At the anisotropic Eliashberg theory in PBEsol level, Pd2YCa [Fm-3m] shows a superconducting temperature by anisotropic Eliashberg theory of 0.0 K.
At the anisotropic Eliashberg theory in PBEsol level, Pa3Te [Pm-3m] shows a superconducting temperature by anisotropic Eliashberg theory of 0.0 K.
According to anisotropic Eliashberg theory in PBEsol, Tl6LuLi [Fm-3m] has a superconducting temperature by anisotropic Eliashberg theory of 2.3 K.
According to anisotropic Eliashberg theory in PBEsol, ZrLuGe [P4/nmm] has a superconducting temperature by anisotropic Eliashberg theory of 0.7 K.
According to anisotropic Eliashberg theory in PBEsol, Pt7Pd [Fm-3m] has a superconducting temperature by anisotropic Eliashberg theory of 1.0 K.
According to anisotropic Eliashberg theory in PBEsol, LiY2MgRh8 [P-4m2] has a superconducting temperature by anisotropic Eliashberg theory of 7.9 K.
According to anisotropic Eliashberg theory in PBEsol, CdHgLi2 [F-43m] has a superconducting temperature by anisotropic Eliashberg theory of 0.7 K.
At the anisotropic Eliashberg theory in PBEsol level, Hg2PtSrBa5 [I4mm] shows a superconducting temperature by anisotropic Eliashberg theory of 0.0 K.